{"compound": "alpha-aluminum(III) oxide", "system": "Ga_Al–Cuᵢ pair, charge +2, spin 1/2, about C1 symmetry, nucleus: Cu with 6 O at 1.90 to 2.04 Å and 2 Al at 2.24 to 2.25 Å, part of the defect and with the most spin", "method": "r2SCAN on HSE06 geometries", "remark": "transition-metal guests' couplings missed their lab check; the orbital term is left out, and may be large", "⁶³Cu anisotropic hyperfine constant b (A∥ = a + 2b) [MHz]": 249}
{"compound": "rutile GeO2", "space_group": "P42/mnm", "system": "Cu on Ge's site, charge +1, spin 2, about C2v symmetry, nucleus: Cu with 6 O at 1.90 to 1.98 Å, part of the defect and with the most spin", "method": "HSE06", "remark": "transition-metal guests' couplings missed their lab check; the orbital term is left out, and may be large", "⁶³Cu anisotropic hyperfine constant b (A∥ = a + 2b) [MHz]": -8.33}